DFT results

Within GGA-PBEsol, Ni₇PdCu₂Ag₂ (P1, #1) is found to have a magnetic moment of 0.28 μ_B/atom.
A (100)-cut slab of Fe₂Co₃Ni₂ (about 8 Å thick, orientation given in the ordered crystal's axes, with manganese in place of the outermost iron) was studied in GGA-PBEsol, where its magnetic moment equals 1.84 μ_B/atom.
Within r²SCAN, the LiEuO₂ (100) surface (Pnma, #62) (11.3 Å slab) is found to have a magnetic moment of 1.50 μ_B/atom.
the Sr₂CoCuP₂ (11-20) surface (P-6m2, #187) (3.9 Å slab) was studied in HSE, where its magnetic moment equals 0.33 μ_B/atom.
Within GGA-PBEsol, CrPt₅ (Cm, #8) is found to have a magnetic moment of 0.35 μ_B/atom.
the MgVN₂ (11-20) surface (R-3m, #166) (4.3 Å slab) was studied in DFT-LDA, where its magnetic moment equals 0.00 μ_B/atom.
Within vdW-DF-cx, the Co₂NiCu₃ (11-20) surface (P3m1, #156) (6.2 Å slab) is found to have a magnetic moment of 0.66 μ_B/atom.
A (001) slab of iron chromium sulfide (FeCr₂S₄) (C2/m, #12) (10.2 Å slab) was studied in GGA-PBEsol, where its magnetic moment equals 0.43 μ_B/atom.
Within DFT-LDA, a two-dimensional crystal of MnCr₂O₈ (P-3, #147) (2-layer slab) is found to have a magnetic moment of 0.27 μ_B/atom.
D019 Co3Pt (P63/mmc) was studied in DFT-LDA, where its magnetic moment equals 1.36 μ_B/atom.
Within HSE, a (100)-cut slab of Ir₂CoNi (approximately 7 Å thick, with Fe on the outermost Co sites) (remark: doubtful) is found to have a magnetic moment of 1.08 μ_B/atom.
RbCaVI5Cl (P1) was studied in r²SCAN, where its magnetic moment equals 0.22 μ_B/atom.
Within mBEEF, a (110) slab of manganese aluminum (MnAl) (Pm-3m, #221) (10.3 Å slab) is found to have a magnetic moment of 1.75 μ_B/atom.
Within HSE12, a (110)-cut slab of HfFeRhAl (approximately 9 Å thick, with Tl on the outermost Al sites) is found to have a magnetic moment of 0.26 μ_B/atom.
the PdNiCu₂ (11-20) surface (R-3m, #166) (7.8 Å slab) was studied in DFT-LDA, where its magnetic moment equals 0.09 μ_B/atom.
Fe₂Ga₃ (P-3m1, #164) was studied in GGA-PBEsol, where its magnetic moment equals 0.76 μ_B/atom.
Within r²SCAN+rVV10, the MoCo₅ (10-10) surface (P-62m, #189) (15.1 Å slab) (remark: doubtful) is found to have a magnetic moment of 1.18 μ_B/atom.
Cs4RhO4 (I4/m) was studied in sX-LDA (remark: not the ground state), where its magnetic moment equals 0.33 μ_B/atom.
UPt2Sn (P63/mmc) was studied in GGA-PBEsol, where its magnetic moment equals 0.34 μ_B/atom.
Within GGA-PBEsol, the (110) surface of FeCoNi3 (Cmcm) (13.8 Å film) is found to have a magnetic moment of 1.28 μ_B/atom.
Within r²SCAN+rVV10, Cr4MoWS4Se8 (Cm) is found to have a magnetic moment of 0.44 μ_B/atom.
Within r²SCAN, the RuRh₃Co₂ (11-20) surface (P3m1, #156) (4.0 Å slab) is found to have a magnetic moment of 1.38 μ_B/atom.
Within r²SCAN, FePdPt₃ (Cm, #8) is found to have a magnetic moment of 0.95 μ_B/atom.
Within HSE, the RbCrCl₃ (110) surface (C2/c, #15) (12.0 Å slab) (remark: not the ground state) is found to have a magnetic moment of 0.80 μ_B/atom.
the YVN₂ (11-20) surface (P6₃/mmc, #194) (7.7 Å slab) was studied in GGA-PBEsol, where its magnetic moment equals 0.12 μ_B/atom.
Within GGA-PBEsol, the K2NiF4-type Sr₂VO₄ (100) surface (3.8 Å slab) is found to have a magnetic moment of 0.14 μ_B/atom.